Computed values

## MoO$_{2}$Cl$_{2}$* → MoO$_{2}$Cl* + Cl* on Mo(110) precovered with 5.3 H/nm², supercell area of 1.12 nm²
harmonic transition-state theory on rev-vdW-DF2 results
remark: this method missed its lab check on clean surfaces' barriers; may be too fast, as any rise to the separated fragments isn't counted
decadic logarithm of the reactive sticking coefficient at 300 °C in the absence of blocking by the layer: 0.0

## reaction Ru(PhEt)(chd)* → Ru(PhEt)* + chd* on Ru(0001) precovered with 1.3 PhEt per nm², 1.59 nm² cell, PhEt: ethylbenzene, chd: 1,3-cyclohexadiene
harmonic transition-state theory on optB88-vdW//rev-vdW-DF2 results
remark: the same calculation in rev-vdW-DF2 missed its lab check on clean surfaces' barriers; the path may rise further; any barrier to entering the layer is left out; only an estimate, as no saddle converged; may be too fast, as any rise to the separated fragments isn't counted
decadic logarithm of the reactive sticking coefficient at 300 °C in the absence of blocking by the layer: -1.0

## Si$_{2}$H$_{6}$* → SiH$_{3}$SiH$_{2}$* + H* on acac-precovered Rh(111) (1.9 acac/nm²), 1.57 nm² cell, acac: acetylacetonate
harmonic transition-state theory on RPBE//rev-vdW-DF2 results
remark: any barrier to entering the layer is left out; the saddle is mainly another motion than the bond's breaking
decadic logarithm of the reactive sticking coefficient at 300 °C in the absence of blocking by the layer: -15.6